DFT results

gas-phase ion-pair formation e⁻ + SeMe(SiH3) → SeMe⁻ + SiH3⁺ + e⁻ / ωB97M-V//ωB97X-D3(BJ) (remark: not checked against measurements) / 0 K thermochemical threshold energy: 9.43 eV
initially clean Pd(110) after adsorption of 7.0 Cl atoms per nm², surface area of 0.86 nm² per cell / RPBE//r2SCAN+rVV10 (remark: its electronic state is in doubt; r2SCAN+rVV10 missed its lab check on level shifts; r2SCAN+rVV10's magnetism here may be an artefact) / work function (WF): 5.68 eV / Φ(modified) − Φ(unmodified): 1.12 eV
O-site Cl in amorphous Ga-Zn mixed oxide ([Ga]:[Zn] = 2:1), O site, d(Ga–O) = 1.84, 1.86, 1.87 Å in the defect-free cell / HSE06 (relaxed in HSE06) (remark: a learned potential made the glass; not checked against measurements; one site in one model; the ion has left its site, so it's more like an interstitial near a neutral vacancy) / E$_{c}$ − ε(+1/-1): 0.60 eV
bixbyite yttrium oxide, point defect $\mathrm{F_{O}}$, chemical potentials referenced to the elemental phases / rev-vdW-DF2 with HSE06 band edges (remark: not checked against measurements) / formation energy with the Fermi level at midgap: -0.88 eV / most stable charge state with the Fermi level at midgap: 1 e
the reaction Ru(CH2CHCHCH2)(PhEt)* → Ru(CH2CHCHCH2)* + PhEt* on Ru(0001) precovered with 10.1 H per nm², 1.59 nm² cell, PhEt: ethylbenzene / harmonic transition-state theory on optB88-vdW//rev-vdW-DF2 (remark: the same calculation in rev-vdW-DF2 missed its lab check on clean surfaces' barriers; the barrier may be far too high, as the path may not begin at the reactant's lowest pose; the search may have missed a lower arrangement of the layer; may be too fast, as any rise to the separated fragments isn't counted) / decadic logarithm of the forward rate coefficient in s⁻¹ at 200 °C: 8.7 / decadic logarithm of the forward rate coefficient in s⁻¹ at 300 °C: 9.5 / decadic logarithm of the forward rate coefficient in s⁻¹ at 400 °C: 10.0 / log10(reaction probability per collision from the gas) at 300 °C, site blocking by the layer ignored: 0.0
melt-quenched amorphous InGaZnO$_{4}$ (quench rate 3 K/ps), nearest metal to an H on metal at an O vacancy holding one H (charge -1; with two electrons trapped on metals) / r2SCAN ΔSCF (remark: not checked against measurements; a learned potential made the glass; without the cell's charged background, about 0.2 eV higher per unit of positive charge; most sites may ionize in a larger cell; some sites include a lasting rearrangement of the glass; most sites are probably less stable than at charge +1) / Ga 2p BE shift vs. the defect-free film's Ga mean (average of 6 Ga sites): -0.16 eV / minimum Ga 2p core-level shift (CLS) across 6 Ga sites, referenced to the mean Ga binding energy in the defect-free film: -0.63 eV / highest gallium 2p binding-energy shift among the 6 sites occupied by gallium, with that element's mean in the defect-free film taken as zero: 0.16 eV
zincblende GeSi, point defect $\mathrm{Zn_{Si}}$, modeled as ordered, q = -2 defects at 1E20/cm³, no phonon scattering by electrons or holes / PBEsol (partly with r2SCAN force constants) + T-matrix and Boltzmann transport (remark: the same calculation in r2SCAN missed its lab check on dopants that give free carriers; the real, disordered material conducts heat much less well) / LTC at 300 K with a 20 nm boundary MFP: 7.33 W/(m K) / LTC at 300 K with a 100 nm boundary MFP: 15.0 W/(m K) / LTC at 300 K with a 1000 nm boundary MFP: 28.1 W/(m K)
silicon nitride, N primary knock-on atom (PKA), single run in a 182-atom β-Si$_{3}$N$_{4}$ supercell at 0 K, 17.2 eV primary knock-on atom on a threefold axis with 3 Si nearest neighbours, launched roughly 3° from directly away from one of them, 58° from head-on with a bonded atom, 92° from [0001], on a line missing the N atom 2.5 Å ahead by 1.2 Å / PBEsol on r2SCAN geometries (remark: not checked against measurements) / excess energy of the relaxed damaged cell over the undamaged cell: 7.76 eV